First-principles data

| Compound | Case | Theory | Remark | Result |
|---|---|---|---|---|
| unmodified molybdenum (110) | ordered monolayer of the phosphonic acid C10H6F17O3P (R-PO(OH)2 → RPO3* + H2, R = 1H,1H,2H,2H-perfluorodecyl), coverage 2.86 molecules nm⁻², 1 per surface cell | BEEF-vdW on rev-vdW-DF2 geometries | not checked against measurements | reaction energy per molecule (from the uncoated surface and the gas, negative if favourable) -3.66 eV; work function of the uncoated surface 4.79 eV |
| unmodified ruthenium (0001) | ordered monolayer of the phosphonic acid C8H19O3P (R-PO(OH)2 → RPO3* + H2, R = octyl), coverage 3.97 molecules nm⁻², 1 per surface cell | optB88-vdW on rev-vdW-DF2 geometries | not checked against measurements | reaction energy per molecule (from the uncoated surface and the gas, negative if favourable) -2.88 eV |
| unmodified tungsten (110) | ordered monolayer of the thiol C12H26S (R-SH → RS* + ½ H2, R = dodecyl), coverage 4.72 molecules nm⁻², 1 per surface cell | BEEF-vdW on rev-vdW-DF2 geometries | not checked against measurements | reaction energy per molecule (from the uncoated surface and the gas, negative if favourable) -2.86 eV; work function of the uncoated surface 5.07 eV |
| unmodified copper (111) | ordered monolayer of the thiol C11H24S (R-SH → RS* + ½ H2, R = undecyl), coverage 4.55 molecules nm⁻², 1 per surface cell | optB88-vdW on rev-vdW-DF2 geometries | not checked against measurements; without the metal adatoms that real thiolates bind | reaction energy per molecule (from the uncoated surface and the gas, negative if favourable) -2.33 eV |
| bare (0001) surface of α-Al2O3 | ordered monolayer of the sulfonic acid C18H38O3S (R-SO3H → RSO3* + H*, R = octadecyl, H* on a surface anion), coverage 2.56 molecules nm⁻², 1 per surface cell | r²SCAN+rVV10 on rev-vdW-DF2 geometries | not checked against measurements | reaction energy per molecule (from the uncoated surface and the gas, negative if favourable) -4.33 eV |